First-principles data

r²SCAN predicts that monoclinic SrPtZn11 (C2/m, No. 12) has a bandwidth of hyperbolic dispersion of 0.00 eV and a mean ε2 over 800–2500 nm (interband only, no Drude term) of 57.
r²SCAN predicts that tetragonal SrMg2PtSn (I4mm, No. 107) has a bandwidth of hyperbolic dispersion of 0.00 eV and a mean ε2 over 800–2500 nm (interband only, no Drude term) of 21.
r²SCAN gives CaCuZn (Pmma) a bandwidth of hyperbolic dispersion of 0.00 eV and a mean ε2 over 800–2500 nm (interband only, no Drude term) of 24.
r²SCAN predicts that orthorhombic Y2Pt2Ga (Immm, No. 71) has a bandwidth of hyperbolic dispersion of 0.00 eV and a mean ε2 over 800–2500 nm (interband only, no Drude term) of 28.
r²SCAN predicts that orthorhombic Sr2Cu3In (Fmmm, No. 69) has a bandwidth of hyperbolic dispersion of 0.00 eV and a mean ε2 over 800–2500 nm (interband only, no Drude term) of 33.
r²SCAN predicts that tetragonal MgPt7Ge2Bi2 (I4/mmm, No. 139) has a bandwidth of hyperbolic dispersion of 0.00 eV and a mean ε2 over 800–2500 nm (interband only, no Drude term) of 52.
r²SCAN gives SrNiCuGa (R3m) a bandwidth of hyperbolic dispersion of 0.29 eV and a mean ε2 over 800–2500 nm (interband only, no Drude term) of 13.
r²SCAN gives tetragonal Pt15Zn4Sn (P4/mmm, No. 123) a bandwidth of hyperbolic dispersion of 0.00 eV and a mean ε2 over 800–2500 nm (interband only, no Drude term) of 42.
r²SCAN gives tetragonal SrRhAl3 (P4/nmm, No. 129) a bandwidth of hyperbolic dispersion of 0.00 eV and a mean ε2 over 800–2500 nm (interband only, no Drude term) of 30.
r²SCAN gives monoclinic Ag3Ga8Al2 (C2/m, No. 12) a bandwidth of hyperbolic dispersion of 0.00 eV and a mean ε2 over 800–2500 nm (interband only, no Drude term) of 82.
r²SCAN gives Zr4C2Bi (R-3m) a bandwidth of hyperbolic dispersion of 0.00 eV and a mean ε2 over 800–2500 nm (interband only, no Drude term) of 40.
r²SCAN predicts that tetragonal ordered Hf0.5Zr4.5Zn (P4/mmm, No. 123) has a bandwidth of hyperbolic dispersion of 0.00 eV and a mean ε2 over 800–2500 nm (interband only, no Drude term) of 62.